DFT results

O/Cu(111) with 1.5 O atoms nm⁻² adsorbed on the originally clean surface, removal of one surface atom as CuO(g), surface area of 0.66 nm² per cell by r2SCAN+rVV10 (remark: not checked against measurements; an upper bound) => minimum removal energy over the sites sampled, any ligands coming from the surface 6.44 eV
initially bare Si(100), with buckled dimers (p(2×2)), after adsorbing 5.1 Br per nm², removal of one surface atom as SiBr2(g), 1.18 nm² cell by RPBE//r2SCAN+rVV10 (remark: not checked against measurements; an upper bound) => minimum removal energy over the sites sampled, any ligands coming from the surface 3.88 eV
Br/Al(110) with 17.8 Br atoms nm⁻² adsorbed on the originally clean surface, removal of one surface atom as AlBr(g), surface area of 0.90 nm² per cell by RPBE//r2SCAN+rVV10 (remark: not checked against measurements; a rebuilt layer, which a real surface needn't reach; an upper bound) => minimum removal energy over the sites sampled, any ligands coming from the surface -1.76 eV
HF-exposed β-Si₃N₄(0001) with 6.0 NH₂/nm² and 6.0 NH/nm², after 1.3 HF/nm² had adsorbed, removal of one surface atom as NH3(g), surface area of 1.50 nm² per cell by HSE06//r2SCAN+rVV10 (remark: not checked against measurements; an upper bound) => minimum removal energy over the sites sampled, any ligands coming from the surface 0.29 eV
initially bare Ag(100), after adsorbing 18.1 Br per nm², removal of one surface atom as AgBr(g), 1.33 nm² cell by rev-vdW-DF2//r2SCAN+rVV10 (remark: not checked against measurements; a rebuilt layer, which a real surface needn't reach; an upper bound) => minimum removal energy over the sites sampled, any ligands coming from the surface 2.58 eV
initially bare α-quartz SiO2(0001), closed by siloxane bridges, after replacing 7.0 O per nm² by 2 F each, removal of one surface atom as SiF4(g), 1.44 nm² cell by r2SCAN+rVV10 (remark: not checked against measurements; a rebuilt layer, which a real surface needn't reach; an upper bound) => minimum removal energy over the sites sampled, any ligands coming from the surface 1.87 eV
initially bare Si0.5Ge0.5(100), with buckled dimers (p(2×2)), after adsorbing 9.8 Br per nm², removal of one surface atom as GeBr4(g), 1.23 nm² cell by r2SCAN+rVV10 (remark: not checked against measurements; a rebuilt layer, which a real surface needn't reach; an upper bound; one random arrangement of the alloy) => minimum removal energy over the sites sampled, any ligands coming from the surface 2.44 eV
initially bare amorphous HfO2, after replacing 2.5 O per nm² by 2 Br each, removal of one surface atom as HfBr4(g), 1.20 nm² cell by r2SCAN+rVV10 (remark: not checked against measurements; a rebuilt layer, which a real surface needn't reach; an upper bound; one patch of a glass that a learned potential made) => minimum removal energy over the sites sampled, any ligands coming from the surface 6.32 eV
Cl/Mo(100) with 5.1 Cl atoms nm⁻² adsorbed on the originally clean surface, removal of one surface atom as Mo(g), surface area of 0.79 nm² per cell by rev-vdW-DF2//r2SCAN+rVV10 (remark: not checked against measurements; a rebuilt layer, which a real surface needn't reach; an upper bound; r2SCAN+rVV10's magnetism here may be an artefact) => minimum removal energy over the sites sampled, any ligands coming from the surface 7.51 eV
initially bare amorphous InGaZnO4, after adsorbing 1.7 HBr per nm², removal of one surface atom as H2O(g), 1.16 nm² cell by HSE06//r2SCAN+rVV10 (remark: not checked against measurements; a rebuilt layer, which a real surface needn't reach; an upper bound; one patch of a glass that a learned potential made) => minimum removal energy over the sites sampled, any ligands coming from the surface 2.12 eV
initially clean Ge(100)-p(2×2) with buckled dimers after adsorption of 3.1 HBr molecules per nm², removal of one surface atom as GeBr2(g), surface area of 1.28 nm² per cell by HSE06//r2SCAN+rVV10 (remark: not checked against measurements; an upper bound) => minimum removal energy over the sites sampled, any ligands coming from the surface 3.71 eV
4H-SiC(0001), with one H on each top Si atom, after adsorbing 4.1 H per nm², removal of one surface atom as SiH4(g), surface area of 0.98 nm² per cell by r2SCAN+rVV10 (remark: not checked against measurements; a rebuilt layer, which a real surface needn't reach; an upper bound; on the hexagonally stacked one of this polytype's two terraces) => minimum removal energy over the sites sampled, any ligands coming from the surface 1.46 eV
rearranged bare β-Ga₂O₃(010) after HF adsorption to a coverage of 15.3 nm⁻², removal of one surface atom as GaF3(g), surface area of 1.37 nm² per cell by HSE06//r2SCAN+rVV10 (remark: not checked against measurements; a rebuilt layer, which a real surface needn't reach; an upper bound) => minimum removal energy over the sites sampled, any ligands coming from the surface 2.02 eV
initially bare α-Al2O3(0001), after adsorbing 15.3 HF per nm², removal of one surface atom as AlF3(g), 1.37 nm² cell by HSE06//r2SCAN+rVV10 (remark: not checked against measurements; a rebuilt layer, which a real surface needn't reach; an upper bound) => minimum removal energy over the sites sampled, any ligands coming from the surface 4.71 eV
GaN(0001), with OH on three in four of the top Ga atoms and H2O on the rest, after adsorbing 1.9 HF per nm², removal of one surface atom as NH3(g), 1.05 nm² cell by rev-vdW-DF2//r2SCAN+rVV10 (remark: not checked against measurements; an upper bound; the polar slab has an unscreened field; the starting surface has a lower form) => minimum removal energy over the sites sampled, any ligands coming from the surface 2.19 eV
N/Ru(0001) with 7.9 N atoms nm⁻² adsorbed on the originally clean surface, removal of one surface atom as Ru(g), surface area of 0.76 nm² per cell by RPBE//r2SCAN+rVV10 (remark: not checked against measurements; an upper bound) => minimum removal energy over the sites sampled, any ligands coming from the surface 7.59 eV
initially bare AlN(10-10), after adsorbing 6.5 F per nm², removal of one surface atom as AlF3(g), 0.93 nm² cell by r2SCAN+rVV10 (remark: not checked against measurements; a rebuilt layer, which a real surface needn't reach; an upper bound) => minimum removal energy over the sites sampled, any ligands coming from the surface 7.57 eV
restructured pre-fluorinated monoclinic ZrO₂(1̄11) carrying F, following adsorption of 3.0 HF molecules per nm², removal of one surface atom as H2O(g), surface area of 1.33 nm² per cell by HSE06//r2SCAN+rVV10 (remark: not checked against measurements; a rebuilt layer, which a real surface needn't reach; an upper bound) => minimum removal energy over the sites sampled, any ligands coming from the surface 1.38 eV
H/W(110) with 10.6 H atoms nm⁻² adsorbed on the originally clean surface, removal of one surface atom as W(g), surface area of 0.85 nm² per cell by rev-vdW-DF2//r2SCAN+rVV10 (remark: not checked against measurements; an upper bound) => minimum removal energy over the sites sampled, any ligands coming from the surface 10.12 eV
H-covered TiN(100) at a coverage of 1.4 H atoms/nm², starting from the clean surface, removal of one surface atom as TiH(g), surface area of 0.71 nm² per cell by r2SCAN+rVV10 (remark: not checked against measurements; an upper bound) => minimum removal energy over the sites sampled, any ligands coming from the surface 8.02 eV
fluorinated bixbyite In₂O₃(111), 3.4 bridging F nm⁻², after 2.3 O nm⁻² were each replaced by 2 F, removal of one surface atom as InF3(g), surface area of 1.78 nm² per cell by RPBE//r2SCAN+rVV10 (remark: not checked against measurements; a rebuilt layer, which a real surface needn't reach; an upper bound) => minimum removal energy over the sites sampled, any ligands coming from the surface 3.31 eV
HCl-covered rutile TiO₂(110) (5.2 HCl/nm², initially bare), removal of one surface atom as TiCl4(g), surface area of 1.15 nm² per cell by r2SCAN+rVV10 (remark: not checked against measurements; a rebuilt layer, which a real surface needn't reach; an upper bound; sensitive to the slab's thickness) => minimum removal energy over the sites sampled, any ligands coming from the surface 4.18 eV